formula	space group	system	theory	remark	result
Ti2OTe2	I4/mmm, #139	-	r2SCAN+D4	the magnetic order is undecided	absolute spin polarisation at the Fermi level 41 %
B2 CeAl	-	-	r²SCAN	-	cell volume per atom 25.6 Å3/atom
CsAuO2	Immm, #71	-	DD-r2SCANH with spin-orbit coupling	-	lowest direct band-to-band transition energy minus band gap in DD-r2SCANH 0.47 eV
CoRuP	P-62m, #189	-	r2SCAN+rVV10	-	maximum local magnetic moment 1.02 Bohr magnetons; Js 0.51 T; absolute spin polarisation at the Fermi level 26 %; energetic preference for ferromagnetism over the lowest-lying alternative ordering 24 meV per magnetic atom
RbAuBi	Imma, #74	-	r2SCAN+rVV10	-	magnetic moment per atom 0.00 μ_B/atom
Ba2RhO4	I4/mmm	-	r²SCAN	-	relative mass loss Δm/m0 for the first O2 release step 1.3 %
Co2NbO6	P4_2/mnm, #136	-	r²SCAN	-	maximum local magnetic moment 0.33 Bohr magnetons; Js 0.13 T; absolute spin polarisation at the Fermi level 100 %; energetic preference for ferromagnetism over the lowest-lying alternative ordering 24 meV per magnetic atom
Ag2XeF6	Cmce, #64	element: Ag	PBEsol+U+V (U and V by linear response)	-	highest PBEsol+U+V on-site magnetic moment 0.55 Bohr magnetons
Cs2CrTiCl6	C2/m, #12	-	r2SCAN+U+rVV10	-	formation energy from the elements -1.96 eV per atom
CsCu2AuTe2	C2/m	-	r2SCAN+rVV10	-	cell volume per atom 26.6 Å3/atom
TlAlAs2O6	P-3, #147	-	r2SCAN+rVV10	-	shear elastic modulus 33 GPa; Young's modulus (Y) 80 GPa
Na2MgSiO4	Pc, #7	-	PBE	-	calculated band gap 3.78 eV